Calculations on a neutral Ag vacancy in Ag2MnSbSe4 [Pmn21] (32-atom cell, from the pure elements) with PET-OMat-S (machine-learned potential) yield an E_f of 0.51 eV. Calculations on neutral V_{Au} (site 4 of 4) in Au3 Cu1 Sn4 [P-3m1] (48-atom simulation cell) with r²SCAN yield an electronic DOS in a window of about ±0.4 eV centered on the Fermi energy of 0.349 states/eV per atom. With WC, we obtain for Ba2 Mg1 P2 [Cmc21] (remark: doubtful: it includes the strain energy of another functional's geometry) a ΔH_f of -1.12 eV/atom. With HSE12s, we obtain for N_{Ni} (site 1 of 2) in Ni4 O8 Sr1 [R-3m] (6.25% N doping) a net magnetic moment of the simulation cell (spin only) of 7 μB. Calculations on Se8 Sn2 Ta1 V1 [P2/m] with r2SCAN+D3(BJ) yield an a-axis lattice constant of 6.642 Å, a lattice parameter b of 3.630 Å and a c-axis lattice parameter of 12.06 Å. Calculations on neutral V_{Mg} (site 1 of 4) in Cd1 Mg4 O6 Zn1 [Cm] (36-atom simulation cell, with respect to the elemental phases) with LDA (remark: doubtful: it includes the strain energy of another functional's geometry) yield an E_f of 9.08 eV. Calculations on Zn_{Au} in Au1 Pt1 Ti6 [Pm-3] (1 out of 4) with SG4 yield an electronic DOS in a window of about ±0.4 eV centered on the Fermi energy of 1.202 states/eV per atom. With EAM (force field), we obtain for the (110) surface of Mg1 Ni2 Zr1 [Fm-3m] (4.4 Å slab) a γ_surf of 1.31 J/m². Calculations on Ag2 In2 Se3 Te1 [C2] with GGA-PBEsol yield a Voigt–Reuss–Hill shear modulus of 14.27 GPa, a VRH Young's modulus of 39.15 GPa, a highest phonon frequency at q = 0 for the cell used in the calculation of 200.0 1/cm, a mixing enthalpy with respect to I-42d AgInTe2 and I-42d AgInSe2 of 6.218 meV/atom, a polycrystalline Poisson's ratio ν (Hill average) of 0.372 and a longitudinal sound speed in the polycrystalline material of 3.454 km/s. With r²SCAN, we obtain for Cu4 La1 O8 Sc2 Y1 [C2/m] an avg. distance from Y to its 6 NNs of 2.243 Å and an avg. distance from La to its 6 NNs of 2.368 Å. Calculations on Ag1 Ca3 Pd3 Sr1 [Pmm2] with GGA-PBEsol yield a ΔH_f of -0.50 eV/atom. Calculations on BaPdCl4 [Pbcn] with GGA-PBEsol yield a ΔH_f of -1.59 eV/atom. Calculations on the (101) surface of Al3 Fe4 [I4/mmm] (8.7 Å slab) with MEAM (force field) yield a γ_surf of 1.98 J/m². Calculations on the (010) surface of Pd1 Se1 Te1 [P21/m] (11.7 Å slab) with HLE17 yield an electronic DOS in a window of about ±0.2 eV centered on the Fermi energy of 0.510 states/eV per atom. Calculations on a (100) film of BaAuNiSn2 (about 9 Å thick (on the ordered crystal's own axes)) with HSE12s yield a calculated band gap E_g of 0.00 eV. Calculations on neutral Bi_{Sn} in Bi4 In5 Sn2 [P2/m] (33-atom simulation cell) with HISS yield an electronic DOS in a window of about ±0.4 eV centered on the Fermi energy of 0.400 states/eV per atom. With HSE06@PBE, we obtain for the (110) surface of pyrite-type magnesium ditelluride (9.9 Å slab) a conduction band minimum below the vacuum level of 3.60 eV. Calculations on the (100) surface of C2 La3 Si2 [I4/mmm] (9.5 Å slab) with r2SCAN+SOC yield an electron work function of 3.24 eV. Calculations on P_{Se} in K2 Se1 Sn1 Te1 [P-1] (1 out of 6) with DD-PBE0 (remark: doubtful) yield a net magnetic moment of the simulation cell (spin only) of 0.000 μB and a maximum local spin moment of 0.000 μB. Calculations on Cu_{Co} in Al4 Co1 Ru3 [P4/mmm] (1 out of 4) with r²SCAN yield a substitutional energy of 0.15 eV. Calculations on the (010) surface of La1 Rh2 Zn5 [Immm] (3.7 Å slab) with GGA-PBEsol yield an electron work function of 3.93 eV. Calculations on Bi incorporated on the Al sublattice in B2 AlIr (1 in 16) with r²SCAN yield an a-axis lattice constant of 3.030 Å, an average distance from the dopant site to its 8 nearest neighbors of 2.728 Å and a relative change in mean atomic volume of 3.678 %. With EAM (force field), we obtain for Cu2 Fe4 Pt3 [C2/m] a bulk elastic modulus of 174 GPa. With GGA-PBEsol, we obtain for Na_{Nb} (site 2 of 2) in monoclinic niobium ditelluride (1 out of 9) an electronic DOS in a window of about ±0.4 eV centered on the Fermi energy of 0.451 states/eV per atom.